Computed values

wurtzite AlN (P63mc), vacancy of N next to interstitial H, charge +2, C3v symmetry by PBEsol at r2SCAN's lattice (remark: the H fills the vacancy) → average distance between the defect H atom and 3 neighboring Al atoms 2.024 Å